Calculated properties

Crystal	Space group	System	Method	Remark	Result
ScAl	Pm-3m	Ge on Al's site	r²SCAN	not checked against measurements	solution energy of Ge relative to bulk Ge and bulk Al -0.07 eV
wurtzite Al0.75Sc0.25N:Hf with 6.25% cation-site substitution and 2.08% of cation sites vacant for charge compensation	-	(0001) film at -3% biaxial strain, one quasi-random Al32Sc12Hf3N48 cell, uniform polarization reversal through the layered hexagonal structure	PBEsol	not checked against measurements	polarization switching barrier 344.1 meV per formula unit; energy of the polarization-reversed state with respect to the starting state, for a fixed dopant arrangement 9.0 meV per formula unit; ferroelectric polarization Ps along c, half of the total reversal 2P_s 118.7 μC/cm²
amorphous 1:4:1 indium-gallium-zinc oxide	-	Ga atom (bonded to 5 O; to 6 O without the defect; 2.40 Å from the defect) at an O vacancy (charge +2; the missing O was bonded to 1 In, 2 Ga and 1 Zn; nearest metals Ga at 1.9 Å, Zn at 2.2 Å, In at 2.3 Å, Ga at 2.4 Å and Ga at 3.5 Å)	r²SCAN	such values missed their lab check; a learned potential made the glass; includes a lasting rearrangement of the glass	⁷¹Ga quadrupole coupling C_Q (eQV_zz/h) 16.1 MHz; electric field gradient asymmetry parameter 0.76
amorphous In-Ga-Zn oxide (In:Ga:Zn = 2:1:3)	-	O atom (bonded to 3 In and 1 Zn; 3.04 Å from the defect) at an O vacancy holding two H (charge 0; as two H on metals; the missing O was bonded to 2 In and 2 Zn; nearest metals In at 2.2 Å, In at 2.2 Å, Zn at 2.4 Å, Zn at 3.1 Å and Zn at 3.1 Å)	r²SCAN	such values missed their lab check; a learned potential made the glass	¹⁷O quadrupolar coupling constant C_Q 2.19 MHz; electric field gradient asymmetry parameter 0.61
SiO2 on Si(001)	-	O atom (bonded to 2 Si at 1.60 to 1.63 Å with an angle of 158°; 3.5 Å from the defect's centre; 1.0 Å into the Si from the interface) at a Si dangling bond (backed by three Si, a model of the Pb1 centre) with added O (charge 0; spin moment 1 μB; 0.6 Å into the Si from the interface) in a stack	PBEsol ΔSCF on HSE06 geometries	atoms' shifts narrowly missed their lab check; one small model of the interface; the mean of any spin-split line; the defect has rebonded away from its first site; includes this model's interface dipole	ΔEB(O 1s) referenced to the average line position inside the a-SiO2 layer without the defect -1.47 eV
fluorinated (001)-oriented m-HfO2 slab with 7.6 bridge-bonded F atoms per nm²	-	surface Hf atom (bonded to 4 O and 2 F, and to O of the adsorbate; 1.1 Å below the adsorbate-free surface's top heavy atom) beside adsorbed atomic O, coverage 0.95 per nm²	HSE06 ΔSCF on r2SCAN+rVV10 geometries	its lab check passed, but had no case like this; one of several forms of this termination; the surface is metastable, as it has a lower form; its calibration, in a metal, may not carry over; less sure for a transition metal in a compound	Hf 4f7/2 binding energy (referenced to the vacuum level of the adsorbate-free surface, calibrated to one measured line) 23.12 eV
wurtzite AlN	P63mc	Mg on Al's site next to Ti on Al's site, charge +1, spin 1/2, about Cs symmetry, nucleus: Ti with 4 N at 1.88 to 1.93 Å, part of the defect, 4.99 Å from the atom with the most spin	HSE06	not checked against measurements	⁴⁷Ti quadrupolar coupling constant 11.7 MHz; asymmetry parameter η 0.37
Ru	#194	(0001) cleavage with Pt replacing Ru atoms at the fracture plane, 3.95 Pt per nm² or 1 per 4 primitive cells of the plane, neutral cell, cut between atomic planes 2.13 Å apart	RPBE on rescaled r2SCAN geometries	not checked against measurements	change in work of separation per Pt solute atom vs. the undoped crystal, without surface relaxation -0.84 eV; critical stress σc for rigid cleavage, estimated at the r²SCAN peak-stress opening 32.7 GPa; relative change in peak traction compared with the pure crystal, estimated at the r2SCAN peak opening -6.3 %